| Crystal | Symmetry | Case | Theory | Remark | Result |
|---|---|---|---|---|---|
| a-Si$_{2}$N$_{2}$O with coverages of 1.7 nm⁻² for NH$_{2}$, 3.4 nm⁻² for OH and 3.4 nm⁻² for NH | - | etch step (*O)SiF3 + HCl(g) → *OH + SiClF3(g) (HCl breaking the last Si-O back bond; once the site has reacted with 2 HF; the site also has a dative bond to *NH2), at the Si initially bonded to F at 1.64, 1.64 and 1.67 Å, N at 1.75 Å and O at 1.77 Å, breaking its 1.77 Å bond, 1.18 nm² cell | r²SCAN+rVV10 | one patch of a glass that a learned potential made; one site of one small amorphous model; the reference surface relaxed to a lower form; the surface is metastable, as it has a lower form | energy of the highest occupied state of the initial slab, referenced to vacuum -6.08 eV; lowest unoccupied orbital energy of the initial slab on the absolute vacuum scale -1.62 eV; outward dipole moment of the cell at the TS relative to the unreacted surface -0.29 e Å; Hirshfeld charge on the reacting O atom at the transition state -0.27 e |
| reaction Mo(PhMe)2* → Mo(PhMe)* + PhMe* on Mo(110) precovered with 9.1 H per nm² | - | surface cell area 1.75 nm² | optB88-vdW//rev-vdW-DF2 | the same calculation in rev-vdW-DF2 missed its lab check on clean surfaces' barriers; the path may rise further; only an estimate, as no saddle converged | barrier height from the adsorbed reactant to the transition state 0.92 eV |
| bixbyite In2O3 | Ia-3 | interstitial O next to interstitial O, charge -2, C1 symmetry, local vibrational mode: the 2nd highest of 5 | RPBE at r²SCAN's lattice | its lab check passed, but had no case like this | harmonic frequency calculated in the 80-atom host supercell with one k-point 709 cm-1 |
| undoped Σ9 (221)[1$\bar{1}$0] symmetric-tilt GB of fcc Ag | - | tension along z (GB normal) at 0 K, ε$_{xx}$ = ε$_{yy}$ = 0, 80-site bicrystal, min. width 5.8 Å, inter-GB distance 14 Å, ENCUT = 450 eV, ε$_{zz}$ referred to the pure bicrystal length, σ$_{zz}$ > 0 for tension | PBEsol | - | normal stress at 0% elongation 0.1 GPa; normal stress at 3% elongation 4.1 GPa; normal stress at 6% elongation 6.7 GPa; normal stress at 9% elongation 8.7 GPa |